Calculated properties

Within HSE06, hexagonal wurtzite AlN with a cation-site Ti fraction of 8.33% and an anion-site C fraction of 8.33% (stress-free, one quasi-random Al44Ti4C4N44 cell, single domain) (remark: not checked against measurements) is found to have an elastic constant C11 of 385 GPa, an elastic constant C12 of 145 GPa, an elastic constant C13 of 119 GPa, an elastic constant C33 of 328 GPa and an elastic constant C44 of 118 GPa.
Within r2SCAN+rVV10, polar orthorhombic (Pca21) Hf0.5Zr0.5O2 with Al on 6.25% of the cation sites, Sc on 6.25% of the cation sites and compensating vacancies on 3.12% of the O sites (stress-free, one quasi-random Hf14Zr14Al2Sc2O62 cell, single domain, axis 1 the long one and 3 along the polarization as counted from fluorite) (remark: not checked against measurements; a more distorted form of the stress-free polar phase is lower) is found to have an elastic constant C11 of 329 GPa, an elastic constant C22 of 382 GPa, an elastic constant C33 of 368 GPa, an elastic constant C23 of 123 GPa, an elastic constant C13 of 94 GPa and an elastic constant C12 of 132 GPa.
Within LDA, polar orthorhombic (Pca21) ZrO2 with Ca on 9.38% of the cation sites and compensating vacancies on 4.69% of the O sites (stress-free, one quasi-random Zr29Ca3O61 cell, single domain, axis 1 the long one and 3 along the polarization as counted from fluorite) (remark: not checked against measurements; the polar phase is strongly distorted) is found to have an elastic constant C11 of 337 GPa, an elastic constant C22 of 370 GPa, an elastic constant C33 of 366 GPa, an elastic constant C23 of 134 GPa, an elastic constant C13 of 119 GPa and an elastic constant C12 of 137 GPa.
Within LDA, the polar Pca2₁ phase of ZrO2 with 3.12 cat.% Ba and compensating vacancies on 1.56% of O sites ((001) film at +2% biaxial strain, one quasi-random Zr31BaO63 cell, single domain, axis 1 the long one and 3 along the polarization as counted from fluorite) (remark: not checked against measurements) is found to have an elastic constant C11 of 294 GPa, an elastic constant C22 of 337 GPa, an elastic constant C33 of 321 GPa, an elastic constant C23 of 105 GPa, an elastic constant C13 of 91 GPa and an elastic constant C12 of 96 GPa.
polar orthorhombic (Pca21) HfO2 with La on 6.25% of the cation sites and Ta on 6.25% of the cation sites ((001) film at +2% biaxial strain, one quasi-random Hf28La2Ta2O64 cell, single domain, axis 1 the long one and 3 along the polarization as counted from fluorite) was studied in r2SCAN+rVV10 (remark: not checked against measurements), where its elastic constant C11 equals 202 GPa, its elastic constant C22 equals 358 GPa, its elastic constant C33 equals 343 GPa, its elastic constant C23 equals 106 GPa, its elastic constant C13 equals 53 GPa and its elastic constant C12 equals 59 GPa.
polar orthorhombic (Pca21) ZrO2 with Cr on 6.25% of the cation sites and compensating vacancies on 1.56% of the O sites (stress-free, one quasi-random Zr30Cr2O63 cell, single domain, axis 1 the long one and 3 along the polarization as counted from fluorite) was studied in r2SCAN+rVV10 (remark: not checked against measurements), where its elastic constant C11 equals 345 GPa, its elastic constant C22 equals 376 GPa, its elastic constant C33 equals 358 GPa, its elastic constant C23 equals 125 GPa, its elastic constant C13 equals 106 GPa and its elastic constant C12 equals 140 GPa.
wurtzite Al0.75Sc0.25N with oxygen substituted on 6.25% of anion sites and a compensating cation-vacancy concentration of 2.08% of cation sites ((0001) film at +1% biaxial strain, one quasi-random Al35Sc12N45O3 cell, single domain) was studied in LDA (remark: not checked against measurements), where its elastic constant C11 equals 303 GPa, its elastic constant C12 equals 142 GPa, its elastic constant C13 equals 125 GPa, its elastic constant C33 equals 208 GPa and its elastic constant C44 equals 104 GPa.
Within GGA-PBEsol, the polar Pca2₁ phase of HfO2 with 3.12 cat.% Mg and compensating vacancies on 1.56% of O sites ((111) film at +2% biaxial strain, one quasi-random Hf31MgO63 cell, single domain, axis 1 the long one and 3 along the polarization as counted from fluorite) (remark: not checked against measurements) is found to have an elastic constant C11 of 289 GPa, an elastic constant C22 of 365 GPa, an elastic constant C33 of 370 GPa, an elastic constant C23 of 112 GPa, an elastic constant C13 of 79 GPa and an elastic constant C12 of 103 GPa.
Within r²SCAN, wurtzite AlN with Zn on 8.33% of the cation sites and Zr on 8.33% of the cation sites ((0001) film at +2% biaxial strain, one quasi-random Al40Zn4Zr4N48 cell, single domain) (remark: not checked against measurements) is found to have an elastic constant C11 of 328 GPa, an elastic constant C12 of 116 GPa, an elastic constant C13 of 110 GPa, an elastic constant C33 of 270 GPa and an elastic constant C44 of 114 GPa.
w-AlN:Gd with Gd at 16.7% of cation sites ((0001) film at -1% biaxial strain, one quasi-random Al40Gd8N48 cell, single domain) was studied in r2SCAN+rVV10 (remark: not checked against measurements), where its elastic constant C11 equals 324 GPa, its elastic constant C12 equals 147 GPa, its elastic constant C13 equals 118 GPa, its elastic constant C33 equals 319 GPa and its elastic constant C44 equals 87 GPa.
w-Al0.67Sc0.33N:Y with Y at 16.7% of cation sites ((0001) film at -3% biaxial strain, one quasi-random Al24Sc16Y8N48 cell, single domain) was studied in r2SCAN+rVV10 (remark: not checked against measurements), where its elastic constant C11 equals 262 GPa, its elastic constant C12 equals 156 GPa, its elastic constant C13 equals 134 GPa, its elastic constant C33 equals 217 GPa and its elastic constant C44 equals 69 GPa.
magnesium- and germanium-codoped wurtzite AlN, with 8.33% and 8.33% of cation sites occupied, respectively (stress-free, one quasi-random Al40Mg4Ge4N48 cell, single domain) was studied in r2SCAN+rVV10 (remark: not checked against measurements), where its elastic constant C11 equals 384 GPa, its elastic constant C12 equals 134 GPa, its elastic constant C13 equals 104 GPa, its elastic constant C33 equals 360 GPa and its elastic constant C44 equals 114 GPa.
Within GGA-PBEsol, w-AlN:Er with Er at 25% of cation sites (stress-free, one quasi-random Al36Er12N48 cell, single domain) (remark: not checked against measurements) is found to have an elastic constant C11 of 278 GPa, an elastic constant C12 of 133 GPa, an elastic constant C13 of 120 GPa, an elastic constant C33 of 242 GPa and an elastic constant C44 of 84 GPa.
gadolinium- and germanium-doped Pca2_1 ZrO2 with the two dopants on 6.25% and 3.12% of the cation sites respectively and 1.56% of the O sites vacant for charge compensation (stress-free, one quasi-random Zr29Gd2GeO63 cell, single domain, axis 1 the long one and 3 along the polarization as counted from fluorite) was studied in HSE06 (remark: not checked against measurements), where its elastic constant C11 equals 302 GPa, its elastic constant C22 equals 384 GPa, its elastic constant C33 equals 388 GPa, its elastic constant C23 equals 129 GPa, its elastic constant C13 equals 100 GPa and its elastic constant C12 equals 123 GPa.
the polar Pca2₁ phase of HfO2 with 12.5 cat.% Sc and compensating vacancies on 3.12% of O sites ((111) film at +2% biaxial strain, one quasi-random Hf28Sc4O62 cell, single domain, axis 1 the long one and 3 along the polarization as counted from fluorite) was studied in r²SCAN (remark: not checked against measurements), where its elastic constant C11 equals 300 GPa, its elastic constant C22 equals 366 GPa, its elastic constant C33 equals 364 GPa, its elastic constant C23 equals 106 GPa, its elastic constant C13 equals 70 GPa and its elastic constant C12 equals 107 GPa.
wurtzite Al0.75Sc0.25N with Ca on 2.08% of the cation sites and Hf on 2.08% of the cation sites (stress-free, one quasi-random Al34Sc12HfCaN48 cell, single domain) was studied in HSE06 (remark: not checked against measurements), where its elastic constant C11 equals 319 GPa, its elastic constant C12 equals 145 GPa, its elastic constant C13 equals 129 GPa, its elastic constant C33 equals 240 GPa and its elastic constant C44 equals 102 GPa.
Within HSE06, polar orthorhombic (Pca21) ZrO2 with Si on 3.12% of the cation sites and uncompensated vacancies on 1.56% of the O sites (stress-free, one quasi-random Zr31SiO63 cell, single domain, axis 1 the long one and 3 along the polarization as counted from fluorite) (remark: not checked against measurements) is found to have an elastic constant C11 of 327 GPa, an elastic constant C22 of 380 GPa, an elastic constant C33 of 377 GPa, an elastic constant C23 of 125 GPa, an elastic constant C13 of 93 GPa and an elastic constant C12 of 124 GPa.
Within HSE06, wurtzite Ga0.75Sc0.25N with oxygen substituted on 6.25% of anion sites and a compensating cation-vacancy concentration of 2.08% of cation sites (stress-free, one quasi-random Ga35Sc12N45O3 cell, single domain) (remark: not checked against measurements) is found to have an elastic constant C11 of 291 GPa, an elastic constant C12 of 131 GPa, an elastic constant C13 of 114 GPa, an elastic constant C33 of 255 GPa and an elastic constant C44 of 80 GPa.
Within GGA-PBEsol, magnesium- and tantalum-codoped wurtzite AlN, with 16.7% and 8.33% of cation sites occupied, respectively ((0001) film at +2% biaxial strain, one quasi-random Al36Mg8Ta4N48 cell, single domain) (remark: not checked against measurements) is found to have an elastic constant C11 of 291 GPa, an elastic constant C12 of 110 GPa, an elastic constant C13 of 109 GPa, an elastic constant C33 of 201 GPa and an elastic constant C44 of 104 GPa.
Within GGA-PBEsol, wurtzite AlN with Y on 33.3% of the cation sites ((0001) film at -2% biaxial strain, one quasi-random Al32Y16N48 cell, single domain) (remark: not checked against measurements) is found to have an elastic constant C11 of 248 GPa, an elastic constant C12 of 136 GPa, an elastic constant C13 of 128 GPa, an elastic constant C33 of 239 GPa and an elastic constant C44 of 56 GPa.
Within r²SCAN, wurtzite AlN with Lu on 16.7% of the cation sites ((0001) film at -3% biaxial strain, one quasi-random Al40Lu8N48 cell, single domain) (remark: not checked against measurements) is found to have an elastic constant C11 of 372 GPa, an elastic constant C12 of 170 GPa, an elastic constant C13 of 127 GPa, an elastic constant C33 of 363 GPa and an elastic constant C44 of 85 GPa.
zinc- and zirconium-codoped wurtzite AlN, with 12.5% and 12.5% of cation sites occupied, respectively (stress-free, one quasi-random Al36Zn6Zr6N48 cell, single domain) was studied in HSE06 (remark: not checked against measurements), where its elastic constant C11 equals 338 GPa, its elastic constant C12 equals 146 GPa, its elastic constant C13 equals 120 GPa, its elastic constant C33 equals 269 GPa and its elastic constant C44 equals 102 GPa.
Within r²SCAN, w-Al0.83Sc0.17N:In with In at 4.17% of cation sites (stress-free, one quasi-random Al38Sc8In2N48 cell, single domain) (remark: not checked against measurements) is found to have an elastic constant C11 of 341 GPa, an elastic constant C12 of 140 GPa, an elastic constant C13 of 121 GPa, an elastic constant C33 of 291 GPa and an elastic constant C44 of 105 GPa.
Hf0.5Zr0.5O2:(Gd,Ta) in the polar Pca2₁ phase, on 12.5% and 12.5% of cation sites respectively (stress-free, one quasi-random Hf12Zr12Gd4Ta4O64 cell, single domain, axis 1 the long one and 3 along the polarization as counted from fluorite) was studied in r2SCAN+rVV10 (remark: not checked against measurements), where its elastic constant C11 equals 344 GPa, its elastic constant C22 equals 379 GPa, its elastic constant C33 equals 354 GPa, its elastic constant C23 equals 123 GPa, its elastic constant C13 equals 101 GPa and its elastic constant C12 equals 137 GPa.